DFT results

crystal  space group  case  method  defect formation energy [eV]
Y₂Nb₂C₃  P-1  neutral yttrium antisite on the niobium site, supercell size: 35 atoms, reference: pure elements  DFT-r2SCAN  0.93